First-principles data

According to HSE06-D3(BJ)//r2SCAN+rVV10 with a CCSD(T) cluster correction, the reaction O-Si(OEt)3* + N2H4 → O-Si(OEt)2(NHNH2)* + EtOH (co-reactant's ligand exchange; following O-H* + Si(OEt)4 → O-Si(OEt)3* + EtOH; the grafted Si is bonded to one O of the surface) on α-cristobalite SiO2(101) with 4.9 single silanols per nm² (1.63 nm² cell) (remark: r2SCAN+rVV10 missed its lab check on barriers; a higher saddle may lie on the way) has an activation energy from the adsorbed state of 1.54 eV, an E(TS) − E(separated reactants) of 0.67 eV, a back-reaction barrier from the surface-bound products of 0.68 eV and an overall activation energy (maximum energy increase from any state to any later state, including desorption) of 1.54 eV.